First-principles data

GaN(10-10) with 1 ML of NH2 on Ga and 1 ML of H on N (1 ML = one per top-layer atom of that element), surface Ga atom (bonded to 3 N, and to O of the adsorbate; 1.9 Å below the adsorbate-free surface's top heavy atom) beside reacted O3 (split into H2NO (with NH2 from the slab, with no bond to the surface) and O2 (on Ga)), coverage 1.01 per nm² | r2SCAN ΔSCF on r2SCAN+rVV10 geometries (remark: its lab check passed, but had no case like this; its calibration, in a metal, may not carry over; other products may be lower) | core-level Ga 2p3/2 binding energy (from the vacuum level of the adsorbate-free surface, calibrated to one measured line): 1121.20 eV